Co₂Ni₃Pt₃Al₄ in Pm, periodic 1/1 multilayer by r²SCAN -> electronic density of states near the Fermi level (within about 0.4 eV) 0.584 states/eV per atom, spin polarization ratio near the Fermi energy -29.33 %, highest spin magnetic moment among all atomic sites 1.709 Bohr magnetons
CsKAu₂Cl₈ in C2, periodic 1/1 multilayer by GGA-PBEsol (remark: doubtful) -> hole effective mass (harmonic mean over directions) 3.384 m₀
Ti₁₀VCr in P6̄2m, periodic 1/1 multilayer by SevenNet-0 (machine-learned potential) -> K0 118 GPa
Cd₂ScN in R3̄m by GGA-PBEsol -> enthalpy of formation 0.35 eV atom⁻¹
ZrTaNbMoS8 in Pm, 2 + 2 superlattice by optPBE-vdW -> magnetic moment per atom 0.07 Bohr magnetons per atom
KNaNb₂O₆ in P4/mmm, periodic 1/1 multilayer by BEEF-vdW (remark: doubtful: it includes the strain energy of another functional's geometry) -> enthalpy of formation -2.55 eV atom⁻¹
Co3Pt in I4/mmm by HSE -> computed bandgap 0.00 eV
Au4TiCu in C2/m, 2 + 2 superlattice by SevenNet-l3i5 (machine-learned potential) -> Voigt–Reuss–Hill shear modulus 13.95 GPa, VRH Young's modulus 40.45 GPa, Hill-averaged Poisson ratio 0.450, polycrystalline longitudinal sound velocity 3.212 km s⁻¹, transverse sound velocity vt of the polycrystalline aggregate 0.973 km s⁻¹, elastic Debye temperature θD 128.6 K
Fe₆SiGe in P4̄m2, periodic 2/2 multilayer by GGA-PBEsol -> K0 183 GPa
Pd₆SeS in C2/m, periodic 2/2 multilayer by GGA-PBEsol -> V/N 15.5 Å^3/atom
BaSrCa₄SeTe₅ in C2/m, periodic 2/2 multilayer by PET-OMAD-S+D3(BJ) (machine-learned potential) -> K0 42 GPa
FeCoPt₆ in Fm3̄m, periodic 1/1 multilayer by r²SCAN -> magnetic moment per atom 0.93 Bohr magnetons per atom